First-principles data

Within r²SCAN, Se on S's site next to interstitial H in 2H-MoS2 (space group P63/mmc) (2H polytype, at the measured lattice, charge 0, C1 symmetry, local vibrational mode: the 3rd highest of 3, a bend or wag of H across its bond to S) is found to have a fractional contribution of the defect's hydrogen atom to the kinetic energy of the mode of 0.95 and an angle of the mode eigenvector to the crystallographic c axis at the defect's hydrogen atom of 86 deg.
A substitutional boron atom adjacent to a substitutional antimony atom (BGe–SbGe) in diamond-cubic Ge (at the measured lattice, charge 0, C3v symmetry, local vibrational mode: the highest of 2, 2-fold degenerate) was studied in r²SCAN, where its fractional contribution of the defect's boron atom to the kinetic energy of the mode equals 0.93, its kinetic energy fraction of the mode localised on the largest contributor of the 3 Ge neighbours at 2.15 Å from the defect B equals 0.02, its fraction of the mode's kinetic energy on a Ge atom 2.15 Å from the defect's B atom (2nd largest fraction among 3 such atoms) equals 0.02 and its 3rd highest kinetic energy distribution (KED) fraction among the 3 germanium atoms 2.15 Å from the defect's boron equals 0.02.
Within r²SCAN, a sulfur dopant on a nitrogen site adjacent to a scandium dopant on a gallium site (SN–ScGa) in wurtzite GaN (charge +1, C3v symmetry, local vibrational mode: the 2nd highest of 2, mainly a stretch of Sc-S, in a phonon gap) is found to have a fractional contribution of the defect's sulfur atom to the kinetic energy of the mode of 0.69, a kinetic energy fraction of the mode localized on a Sc neighbor at 2.47 Å from the defect S of 0.17, a kinetic energy fraction of the mode localised on the largest contributor of the 3 Ga neighbours at 2.25 Å from the defect S of 0.04, a fraction of the mode's kinetic energy on a Ga atom 2.25 Å from the defect's S atom (2nd largest fraction among 3 such atoms) of 0.03, a 3rd highest kinetic energy distribution (KED) fraction among the 3 gallium atoms 2.25 Å from the defect's sulfur of 0.02 and an angle of the mode eigenvector to the crystallographic c axis at the defect's sulfur atom of 4 deg.